optB88-vdW//rev-vdW-DF2 run on elementary step Al(CH3)3* → Al(CH3)2* + CH3* on Al3Sc(111) (Al/Sc termination) precovered with 8.6 CH3 per nm², surface cell area 1.16 nm² (remark: the same calculation in rev-vdW-DF2 missed its lab check on clean surfaces' barriers; the barrier may be too high, as the path starts above the reactants' lowest state) finished: activation energy (E_a) relative to the adsorbed reactant state = 2.14 eV, reverse barrier referenced to the products adsorbed separately = 0.89 eV, transition-state energy referenced to the vapour-phase reactant = 1.36 eV
rev-vdW-DF2 run on Cl loss from SiCl2F2* to give SiClF2* and Cl* on the Si-terminated (210) facet of HfSi (axis convention b < c < a) (remark: this method missed its lab check; DFT didn't follow the whole path) finished: activation energy (E_a) relative to the adsorbed reactant state = 0.35 eV, transition-state energy referenced to the vapour-phase reactant = -0.20 eV
RPBE//rev-vdW-DF2 run on reaction Rh(EtCp)(CO)2* → Rh(EtCp)(CO)* + CO* on Rh(111) precovered with 10.2 H per nm², surface cell area 1.57 nm² finished: activation energy (E_a) relative to the adsorbed reactant state = 0.08 eV, transition-state energy referenced to the vapour-phase reactant = -1.01 eV, E_TS(covered) − E_TS(clean), both relative to the gas phase = 0.24 eV
rev-vdW-DF2 run on surface reaction SiHI3(a) → SiI3(a) + H(a) on the Si termination of hexagonal MoSi2(10-11) (remark: this method missed its lab check; the saddle is mainly another motion than the bond's breaking; further bonds break past the saddle) finished: activation energy (E_a) relative to the adsorbed reactant state = 0.12 eV, transition-state energy referenced to the vapour-phase reactant = -0.58 eV
r²SCAN+rVV10//rev-vdW-DF2 run on reaction Ni(CO)4* → Ni(CO)3* + CO* on Ni-terminated δ-Ni2Si(100) (axes b < a < c) precovered with 7.6 H per nm², surface cell area 1.05 nm² (remark: the same calculation in rev-vdW-DF2 missed its lab check on clean surfaces' barriers; the layer rearranges into a higher form than its reference, and a lower one may exist; an adsorbed state may be short-lived; it may split as it lands; the barrier may be too high, as the path starts above the reactants' lowest state) finished: activation energy (E_a) relative to the adsorbed reactant state = 0.45 eV
rev-vdW-DF2 run on Ir(cyclo[C(CH2)CHCHCHCH])(a) → Ir(a) + cyclo[C(CH2)CHCHCHCH](a) on the Ir(211) facet precovered by O at 3.7 per nm², surface cell area 1.09 nm² (remark: this method missed its lab check on clean surfaces' barriers; the barrier may be far too high, as the path may not begin at the reactant's lowest pose; the layer rearranges into a higher form than its reference, and a lower one may exist; DFT didn't follow the whole path) finished: activation energy (E_a) relative to the adsorbed reactant state = 1.73 eV, reverse barrier referenced to the products adsorbed separately = 1.30 eV
optB88-vdW//rev-vdW-DF2 run on the reaction SiN(C(CH3)(NCH3))(CH3)* → Me-amd* + Si* on Co(0001), Me-amd: N,N'-dimethylacetamidinate (remark: the same calculation in rev-vdW-DF2 missed its lab check) finished: activation energy (E_a) relative to the adsorbed reactant state = 0.23 eV
rev-vdW-DF2 run on reaction Al(EtCp)* → Al* + (EtCp)* on Al-terminated NiAl(100) (remark: this method missed its lab check; an adsorbate's ring lies on the surface, and has nearly left its metal; the barrier may be far too high, as the path may not begin at the reactant's lowest pose) finished: activation energy (E_a) relative to the adsorbed reactant state = 0.51 eV
RPBE//rev-vdW-DF2 run on surface step Ru(C6H6)(ads) → Ru(ads) + C6H6(ads) on RuAl(110) with mixed Al/Ru termination finished: activation energy (E_a) relative to the adsorbed reactant state = 1.65 eV
rev-vdW-DF2 run on reaction AlH3(N(CH3)3)* → AlH3* + N(CH3)3* on Al/Rh-terminated RhAl(110) precovered with 15.8 Al per nm², surface cell area 1.01 nm² (remark: this method missed its lab check on clean surfaces' barriers; the surface itself rearranges; an adsorbed state may be short-lived; the barrier may be too high, as the path starts above the reactants' lowest state) finished: activation energy (E_a) relative to the adsorbed reactant state = 0.82 eV
rev-vdW-DF2 run on surface reaction Ru(CO)5_ads → Ru(CO)4_ads + CO_ads over Ru(0001) (remark: this method missed its lab check; a ligand is bound by another atom than usual; it probably has a faster way to split) finished: activation energy (E_a) relative to the adsorbed reactant state = 0.04 eV
optB88-vdW//rev-vdW-DF2 run on SiH2Cl–H bond-breaking step SiH3Cl* → SiH2Cl* + H* on Si-terminated TaSi2(10-12) with 7.9 CH3 nm⁻² preadsorbed, surface cell area 1.53 nm² (remark: the same calculation in rev-vdW-DF2 missed its lab check on clean surfaces' barriers; the surface itself rearranges; an adsorbed state may be short-lived; it may split as it lands; the layer has a lower arrangement that the search missed) finished: activation energy (E_a) relative to the adsorbed reactant state = 0.09 eV
r²SCAN+rVV10//rev-vdW-DF2 run on the reaction chd* → cyclo[CH2CHCHCHCHCH]* + H* on Mo(110) precovered with 1.1 PhMe per nm², 1.75 nm² cell, chd: 1,3-cyclohexadiene (remark: the same calculation in rev-vdW-DF2 missed its lab check on clean surfaces' barriers) finished: activation energy (E_a) relative to the adsorbed reactant state = 0.35 eV
RPBE//rev-vdW-DF2 run on elementary step Ti(CH3)Cl3* ⟶ TiCl3* + CH3* on Al3Ti(110) (Al termination) precovered with 5.7 C2H5/nm², surface cell area 1.4 nm² (remark: an adsorbed state may be short-lived; the program warned about an electronic state; the layer rearranges into a higher form than its reference, and a lower one may exist; a lower path may have been missed; only an estimate, as no saddle converged; the reactant is unbound in this method, so this means little) finished: activation energy (E_a) relative to the adsorbed reactant state = 2.95 eV
optB88-vdW//rev-vdW-DF2 run on SiHCl3* dissociation to SiCl3* and H* on the Co/Si-terminated CoSi(100) surface with 13.7 preadsorbed Si atoms per nm², surface cell area 1.17 nm² (remark: the same calculation in rev-vdW-DF2 missed its lab check on clean surfaces' barriers) finished: activation energy (E_a) relative to the adsorbed reactant state = 0.77 eV, transition-state energy referenced to the vapour-phase reactant = 0.21 eV
r²SCAN+rVV10//rev-vdW-DF2 run on decomposition of adsorbed cyclic CH2CHCHCH2CHCHCHCH into adsorbed cyclic CCH2CHCHCHCHCH2CH plus adsorbed H on θ-CuAl2(101) with Al/Cu termination (remark: the same calculation in rev-vdW-DF2 missed its lab check; the surface itself rearranges) finished: activation energy (E_a) relative to the adsorbed reactant state = 1.13 eV
optB88-vdW//rev-vdW-DF2 run on Hf(NH2)F2* → Hf(NH)F2* + H* on Hf/N-terminated HfN(100) (remark: the same calculation in rev-vdW-DF2 missed its lab check; the barrier may be too low, as DFT didn't follow the whole path) finished: activation energy (E_a) relative to the adsorbed reactant state = 0.83 eV
rev-vdW-DF2 run on reaction Ti(CH3CH(CH2)O)(CH3CH(CH3)O)* → Ti(CH3CH(CH3)O)* + CH3CH(CH2)O* on Si/Ti-terminated Ti5Si3(0001) (remark: this method missed its lab check; the program warned about an electronic state) finished: activation energy (E_a) relative to the adsorbed reactant state = 1.60 eV
optB88-vdW//rev-vdW-DF2 run on the reaction SiH3N(CH3)2* → SiH2N(CH3)2* + H* on Ni/Si-terminated NiSi(111) precovered with 6.9 Cl per nm², 1.16 nm² cell (remark: the same calculation in rev-vdW-DF2 missed its lab check on clean surfaces' barriers; the surface itself rearranges; the layer rearranges into a higher form than its reference, and a lower one may exist) finished: activation energy (E_a) relative to the adsorbed reactant state = 1.23 eV, transition-state energy referenced to the vapour-phase reactant = 0.42 eV
optB88-vdW//rev-vdW-DF2 run on F transfer to the surface (TaF5* → TaF4* + F*) on the Al-terminated Al3Ta(110) slab with a preadsorbed I layer of 2.9 atoms nm⁻², surface cell area 1.4 nm² (remark: the same calculation in rev-vdW-DF2 missed its lab check on clean surfaces' barriers; an adsorbed state may be short-lived) finished: activation energy (E_a) relative to the adsorbed reactant state = 0.07 eV
RPBE//rev-vdW-DF2 run on reaction NbH3Cp2* → NbH2Cp2* + H* on Si-terminated NbSi2(10-12) precovered with 4.9 I per nm², surface cell area 2.05 nm² (remark: the surface itself rearranges; the reactant is unbound in this method, so this means little) finished: activation energy (E_a) relative to the adsorbed reactant state = 0.89 eV
rev-vdW-DF2 run on reaction SiH3Cl* → SiH3* + Cl* on Si-terminated CoSi2(111) precovered with 2.7 Me-amd per nm², 1.49 nm² cell, Me-amd: N,N'-dimethylacetamidinate (remark: this method missed its lab check on clean surfaces' barriers; the layer has a lower arrangement that the search missed; the saddle is mainly another motion than the bond's breaking) finished: activation energy (E_a) relative to the adsorbed reactant state = 0.79 eV
r²SCAN+rVV10//rev-vdW-DF2 run on the reaction MoO2Cl2* → MoOCl2* + O* on Si-terminated Mo3Si(110) precovered with 17.7 Mo per nm², 1.35 nm² cell (remark: the same calculation in rev-vdW-DF2 missed its lab check on clean surfaces' barriers; an adsorbed state may be short-lived; it may split as it lands; the barrier may be far too high, as the path may not begin at the reactant's lowest pose) finished: activation energy (E_a) relative to the adsorbed reactant state = 0.52 eV
optB88-vdW//rev-vdW-DF2 run on AlCl2I(ads) → AlClI(ads) + Cl(ads) on Al/Cu-terminated η2-CuAl(001) in the b < c < a axis setting (remark: the same calculation in rev-vdW-DF2 missed its lab check; the saddle is mainly another motion than the bond's breaking) finished: activation energy (E_a) relative to the adsorbed reactant state = 0.42 eV, transition-state energy referenced to the vapour-phase reactant = -1.97 eV